GeO2 (space group P63/mmc) was studied in DFT (PBEsol), where its heat of formation equals -1.47 eV per atom. When GeO2 (phase not stated) is measured, the formation enthalpy is -551 kJ/mol (298 K). Within DFT (PBE), Ti3IrSi4 (space group Pm) (remark: doubtful: it includes the strain energy of another functional's geometry) is found to have a heat of formation of -0.62 eV per atom. NaGaSiGeO6 (space group C2) was studied in revPBE+D3(BJ) (remark: doubtful: it includes the strain energy of another functional's geometry), where its heat of formation equals -2.05 eV per atom. Within DFT (PBE), CoNiSi4 (space group R-3m) (remark: doubtful: it includes the strain energy of another functional's geometry) is found to have a heat of formation of -0.44 eV per atom. rhombohedral Hf4ZrC5 (space group R-3m) was studied in PET-OMat-S (machine-learned potential), where its heat of formation equals -0.99 eV per atom. monoclinic BiSb3Te6 (space group Cm) was studied in PBE+D3(BJ), where its heat of formation equals -0.10 eV per atom. Within MACE-MPA-0 (machine-learned potential), monoclinic AlCu (space group C2/m) is found to have a heat of formation of -0.14 eV per atom. Experimentally, AlCu (η2, C2/m) has a formation enthalpy of -0.207 eV/atom. orthorhombic AgTaS3 (space group Pnma) was studied in PET-OMat-S+D3(BJ) (machine-learned potential), where its heat of formation equals -0.72 eV per atom. Within DFT (PBEsol), hexagonal HfMoP (space group P-62m) (remark: doubtful: it includes the strain energy of another functional's geometry) is found to have a heat of formation of -1.05 eV per atom. Within r2SCAN meta-GGA, orthorhombic HfWO5 (space group Pmc21) is found to have a heat of formation of -2.69 eV per atom. Within WC, a nanosheet of ZrSn2Se3S3 (remark: doubtful: it includes the strain energy of another functional's geometry) is found to have a heat of formation of -0.71 eV per atom. Within WC, monoclinic SnGeSi4O12 (space group C2) (remark: doubtful: it includes the strain energy of another functional's geometry) is found to have a heat of formation of -2.24 eV per atom. Within DFT (PBEsol), 2H-SiC (space group P63mc) is found to have a heat of formation of -0.27 eV per atom. When SiC (3C, F-43m) is measured, the formation enthalpy is -62.7 kJ/mol (298 K). BiSbTe3 (space group P2/m) was studied in DFT-LDA (remark: doubtful: it includes the strain energy of another functional's geometry), where its heat of formation equals -0.14 eV per atom. Within PET-OMAD-S (machine-learned potential), orthorhombic InGa2Al2P5 (space group Imm2) is found to have a heat of formation of -0.42 eV per atom. rhombohedral AgSnTeSe (space group R3m) was studied in MACE-MPA-0 (machine-learned potential), where its heat of formation equals -0.24 eV per atom.